Simulation summary

With MACE-MPA-0 (machine-learned potential), we obtain for InScAl2O6 (Cm) (remark: doubtful: the cell and its end members may not have kept one structure) an energy of mixing from InSc3O6 and InAl3O6 in the Cm structure of 32.20 meV/atom.

With MACE-MPA-0 (machine-learned potential), we obtain for InSc2AlO6 (Cm) (remark: doubtful: the cell and its end members may not have kept one structure) an energy of mixing from InSc3O6 and InAl3O6 in the Cm structure of 29.71 meV/atom.